First-principles data

ordered CoSn1.5Si0.5 in Pn-3m, No. 224 | DFT-PBEsol (remark: doubtful: the cell and its end members may not have kept one structure) | energy of mixing from CoSi2 and CoSn2 in the Fm-3m structure 139.8 meV/atom